DFT results

HSE06 hybrid DFT run on SrBe2N2 (space group I4/mcm) finished: calculated band gap = 3.06 eV
r2SCAN meta-GGA run on CaZrF6 (space group Cmme) finished: calculated band gap = 7.10 eV
HSE06 hybrid DFT run on tetragonal LaOF (space group P4/nmm) finished: calculated band gap = 6.08 eV
r²SCAN+U run on manganese molybdenum oxide MnMo₂O₄ (space group Fd3̄m) finished: calculated band gap = 2.52 eV